Computed values

formula	space group	system	method	remark	result	measured
VCo3Ni3 (0001)	#176	thickness t = 10.0 Å	r2SCAN meta-GGA	doubtful	density of states within about 0.2 eV of the Fermi level 0.771 states/eV per atom; spin polarisation near the Fermi level -51.81 %; largest spin moment on one atom 1.984 μB	-
LaPt	Fm-3m	(110) surface, 12.6 Å film	vdW-DF-cx	-	density of states within about 0.2 eV of the Fermi level 0.577 states/eV per atom	-
K2Pt	Fm-3m	(111) surface, 8.6 Å film	evGW0@r²SCAN	-	calculated smallest direct gap 3.075 eV	-
CaPtP	P-6m2	(11-20) surface, 22.1 Å film	HSE06 hybrid DFT	-	work function 4.0 eV	-
Mn2Pd3	#139	-	HSE06 hybrid DFT	not the ground state	density of states within about 0.4 eV of the Fermi level 0.271 states/eV per atom; spin polarisation near the Fermi level -17.96 %; largest spin moment on one atom 4.412 μB	Mn2Pd3 (phase not stated): ordered moment = 4.1 μB (for Mn, neutron diffraction)
TaRu3 (0001)	#194	thickness t = 8.7 Å	DFT (PBEsol)	-	work function 4.7 eV	-
U2N2Te (101)	#139	thickness t = 3.7 Å	r2SCAN meta-GGA	-	density of states within about 0.2 eV of the Fermi level 0.473 states/eV per atom; spin polarisation near the Fermi level 100 %; largest spin moment on one atom 1.965 μB	-
CuIn2AsS2 (100)	#119	thickness t = 4.1 Å	r2SCAN meta-GGA	-	surface energy 0.4 J/m2	-
W3GeSi5	I4mm	(110) surface, 4.6 Å film	r²SCAN+SOC	-	work function 4.4 eV	-
KLi6BiO6	#166	-	DFT (PBEsol)	-	calculated widest gap near the Fermi level 2.649 eV; calculated gap between filled and empty levels 1.708 eV	-
uranium nitride chloride	#129	-	r2SCAN meta-GGA	-	net moment 0.7 μB/atom	-
Rb2Po3	Cc	neutral Rb vacancy (site 2 of 2), 30-atom cell	DFT (PBEsol)	-	calculated widest gap near the Fermi level 0.228 eV; calculated gap between filled and empty levels 0.000 eV	-